First-principles data

When the gas-phase electron-impact dissociative ionization e + TaF2Cl2 → TaFCl2⁺ + F + 2e is calculated with PBE0-D3(BJ)//ωB97X-D3(BJ) (remark: not checked against measurements), the 0 K thermochemical threshold energy is 13.49 eV. When the gas-phase electron-impact dissociative ionization e + TaH2Cl → TaH2⁺ + Cl + 2e is calculated with ωB97M-V//ωB97X-D3(BJ) (remark: not checked against measurements), the 0 K thermochemical threshold energy is 12.61 eV. We ran ωB97M-V//ωB97X-D3(BJ) on the TiHCl + Cl⁻ channel of DEA to gaseous TiHCl2 (remark: not checked against measurements) and found that its 0 K thermochemical threshold energy is 0.99 eV. When the SiCl2(OH) + Cl⁻ channel of DEA to gaseous SiCl3(OH) is calculated with CCSD(T)//ωB97X-D3(BJ) (remark: not checked against measurements), the 0 K thermochemical threshold energy is 1.29 eV. When the gas-phase dissociative ionization e⁻ + LuF2 → LuF⁺ + F + 2 e⁻ is calculated with B2GP-PLYP-D3(BJ)//ωB97X-D3(BJ) (remark: not checked against measurements), the 0 K thermochemical threshold energy is 12.84 eV. We ran B2GP-PLYP-D3(BJ)//ωB97X-D3(BJ) on the gas-phase ion-pair formation e⁻ + SbCl2I → SbCl2⁺ + I⁻ + e⁻ (remark: not checked against measurements) and found that its 0 K thermochemical threshold energy is 7.54 eV. When the gas-phase ion-pair dissociation e⁻ + SiH2F → SiH2⁺ + F⁻ + e⁻ is calculated with PBE0-D3(BJ)//ωB97X-D3(BJ) (remark: not checked against measurements), the 0 K thermochemical threshold energy is 11.13 eV. We ran r2SCAN-D4//ωB97X-D3(BJ) on the gas-phase dissociative ionization e⁻ + ZnCl(iPr-amd) → Zn(iPr-amd)⁺ + Cl + 2 e⁻ (iPr-amd: N,N'-diisopropylacetamidinato) (remark: not checked against measurements) and found that its 0 K thermochemical threshold energy is 11.11 eV.